Simulation summary

formula	symmetry	case	theory	result
Ni4PtHf	F-43m	applied [001]–[110] shear of +3.38%	rSCAN	density of electronic states g(E) within roughly 0.2 eV on either side of the Fermi level 0.904 states/eV per atom
MnZr2Mg2	I4/mmm	uniaxial ε_[110] = -3%, ε⊥ = 0	PBEsol	density of electronic states g(E) within roughly 0.2 eV on either side of the Fermi level 0.769 states/eV per atom; strain energy per atom 6.269 meV/atom; stress along the uniaxial loading direction (positive for tension) -3.387 GPa
B2 AlNi	-	-	PBEsol	density of electronic states g(E) within roughly 0.2 eV on either side of the Fermi level 0.409 states/eV per atom; mean magnitude of the group velocity on the Fermi surface 7.426 10⁵ m/s
FeMn	Cmme	-	LDA	density of electronic states g(E) within roughly 0.2 eV on either side of the Fermi level 1.459 states/eV per atom; mean magnitude of the group velocity on the Fermi surface 2.422 10⁵ m/s; spin polarization near the Fermi level 36.96 %; highest spin magnetic moment among all atomic sites 2.149 Bohr magnetons
Ba2CoAgN	P4/mmm	-	LAK	density of electronic states g(E) within roughly 0.2 eV on either side of the Fermi level 0.444 states/eV per atom
Sn2AlLiO6	Pmm2	-	PBEsol	density of electronic states g(E) within roughly 0.2 eV on either side of the Fermi level 0.090 states/eV per atom
BiAl3Te2	I4/mmm	same cell size and shape as In3BiTe2	LAK	density of electronic states g(E) within roughly 0.2 eV on either side of the Fermi level 0.423 states/eV per atom
Ti2PdNiSi4	Pm	-2.4% uniaxial strain along [010]	r²SCAN	density of electronic states g(E) within roughly 0.2 eV on either side of the Fermi level 0.368 states/eV per atom; strain energy per atom 2.538 meV/atom; stress along the uniaxial loading direction (positive for tension) -1.433 GPa